First-principles data

Crystal  Space group  System  Method  Volume [Å³/atom]
ordered SnS1.5Se0.5  P3m1  +1% (0001) biaxial strain  PET-MAD-S 1.6+D3(BJ) (machine-learned potential)  24.0